First-principles data

crystal	space group	system	theory	remark	isotropic ⁵⁵Mn hyperfine coupling a [MHz]	axial ⁵⁵Mn hyperfine coupling b (A∥ = a + 2b) [MHz]
wurtzite GaN	P63mc	Mn on Ga's site next to a vacancy of Ga, charge -3, spin 2, about Cs symmetry, nucleus: Mn with 4 N at 1.83 to 2.07 Å, part of the defect and with the most spin	HSE06	transition-metal guests' couplings missed their lab check; may be spin-contaminated; the orbital term is left out, and may be large	-105	-19.1